Simulation summary

| compound | system | functional | remark | E_ad (negative values indicate attraction to the surface) [eV] |
|---|---|---|---|---|
| tBuCOOH adsorbed on amorphous Si2N2O with 1.7 NH2, 3.4 OH and 3.4 NH per nm² | coverage 0.85 per nm², intact | r²SCAN+rVV10 | not checked against measurements; one small patch, and a learned potential made the glass; the surface is metastable, as it has a lower form | -1.15 |